Calculations on Mg3TiNi2 (Fd-3m) with DFT (r2SCAN) yield a 400–700 nm absorption cross section per volume of a sphere in water in the small-particle limit of 11 μm²/μm³ and a 700–1350 nm absorption cross section per volume of a sphere in water in the small-particle limit of 3.9 μm²/μm³.
Calculations on TbHS (P-6m2, no. 187) with r2SCAN shifted to the HSE06 gap (remark: 4f levels left out) yield a computed optical absorption onset relative to E_g of 0.60 eV, a photon energy at which the direct absorption coefficient reaches 10 μm⁻¹ of 4.00 eV, a direct absorption coefficient at 589 nm of 0.00 per μm and a theoretical maximum power conversion efficiency of a 0.5 μm thick solar cell from direct absorption of 3.2 %.
With DFT (r2SCAN), we obtain for the titanium selenide Ti19Se20 (P1, no. 1) a magnetic moment of 0.00 μB/atom.
Calculations on the thulium chromium chloride TmCrCl6 (C2, no. 5) with r2SCAN+U+rVV10 (remark: 4f levels left out) yield an energy above the convex hull of 15 meV/atom, a volumetric mass density of 3.57 g cm⁻³ and a total magnetization excluding 4f moments of 3 μB per formula unit.